Simulation summary

Zn₂SnO₄ (P₄₁₂₂) with 6.25% of the Zn sites occupied by Hf (1.5×10²¹ cm⁻³), neutral impurity under periodic boundary conditions, site surrounded by 6 O, site-symmetry group 2, cell held at the undoped r2SCAN lattice, without spin-orbit coupling; TASK on r2SCAN geometries (remark: not checked against measurements; another form is close in energy, and other methods may prefer it); number of free electrons donated by each dopant atom: 2
AlAs (F-43m) with Se on 1.56% of the As sites (3.4×10²⁰ cm⁻³), periodic array of neutral dopants, at the undoped r2SCAN lattice, no spin-orbit coupling; LAK on r2SCAN geometries (remark: not checked against measurements); number of free electrons donated by each dopant atom: 1
AlN (P63mc) at a doping level of 1.3×10²¹ cm⁻³ (2.78% substitution of N by O), neutral dopants in a periodic supercell, undoped r2SCAN lattice parameters, without SOC; TASK on r2SCAN geometries (remark: not checked against measurements); number of free electrons donated by each dopant atom: 1
MgZnO₂ in space group Pmc2₁ with 1.56% F substitution on the O sublattice, 6.6×10²⁰ cm⁻³, ordered alloy, periodic array of neutral dopants, site beside 2 Mg and 2 Zn, at the undoped r2SCAN lattice, site symmetry m, no spin-orbit coupling; DFT-r2SCAN (remark: not checked against measurements; another form is close in energy, and other methods may prefer it); number of free electrons donated by each dopant atom: 1
BAs (space group F-43m) doped with Sn to 2.3×10²¹ cm⁻³ (6.25% substitution of B), neutral dopants in a periodic supercell, undoped r2SCAN lattice parameters, without SOC; DFT-r2SCAN (remark: not checked against measurements); number of free electrons donated by each dopant atom: 1
α-Ga2O3 (R-3c) with Ce on 6.25% of the Ga sites (2.6×10²¹ cm⁻³), periodic array of neutral dopants, at the undoped r2SCAN lattice, no spin-orbit coupling; LAK on r2SCAN geometries (remark: not checked against measurements; one dopant per cell can't show mixed charge states; dopant states pin the Fermi level, so the carrier count is an estimate); number of free electrons donated by each dopant atom: 0.02